crystal & symmetry & functional & result & expt. \\
\hline
MgGa₂SiN₄ & #31 & r2SCAN & density 4.69 g/cm³; energy above competing phases 6 meV/atom; cohesive energy 4.91 eV/atom & - \\
LiVO2 & C2/m & r2SCAN+U & density 4.17 g/cm³; energy above competing phases -26 meV/atom & LiVO2 (R-3m): density = 4.4 g/cm³ \\
Zr₅TaC₆ & #12 & r2SCAN & density 7.74 g/cm³; energy above competing phases -6 meV/atom; cohesive energy 7.82 eV/atom; states at Fermi level 0.17 per eV per atom & - \\
PdSeO3 & P21/m & r2SCAN+rVV10 & density 5.16 g/cm³; energy above competing phases 5 meV/atom; cohesive energy 3.84 eV/atom & - \\
Ca₇CuZn₈O₁₆ & #4 & r2SCANh & density 5.01 g/cm³; energy above competing phases 71 meV/atom & - \\
La₂Hf₃Nb₂N₇ & #6 & r2SCAN & density 10.15 g/cm³; energy above competing phases 67 meV/atom; cohesive energy 6.85 eV/atom; states at Fermi level 0.33 per eV per atom & - \\
fluorite-type nickel disilicide & - & r2SCAN & density 4.89 g/cm³; cohesive energy 5.01 eV/atom; states at Fermi level 0.268 per eV per atom & density = 4.84 g/cm³ (C1 (CaF2 type)) \\
La2ScGaO6 & P21/c & r2SCAN & density 6.46 g/cm³; energy above competing phases 9 meV/atom; cohesive energy 6.57 eV/atom & - \\
Al₃VO₆ & #2 & r2SCAN+U & density 3.84 g/cm³; energy above competing phases 29 meV/atom & - \\
SnGeAs & #166 & r2SCAN+rVV10 & density 5.71 g/cm³; energy above competing phases 43 meV/atom; cohesive energy 3.55 eV/atom; states at Fermi level 0.16 per eV per atom & - \\
tungsten mononitride & #186 & r2SCAN & density 16.21 g/cm³; energy above competing phases 216 meV/atom; cohesive energy 6.64 eV/atom; states at Fermi level 0.39 per eV per atom & WN (phase not stated): density = 15940 kg/m³, or 15.94 g/cm³ \\
BaRuRhGe₂ & #119 & r2SCAN & density 7.64 g/cm³; energy above competing phases -7 meV/atom; cohesive energy 4.99 eV/atom; states at Fermi level 0.37 per eV per atom & - \\